According to r2SCAN+rVV10, Pb$_2$GeSbS$_5$ in Cmc2$_1$ has a theoretical bandgap energy of 0.0 eV.
At the HSE06 level, Rb$_2$NpS$_4$ in I4/mmm shows a theoretical bandgap energy of 1.0 eV.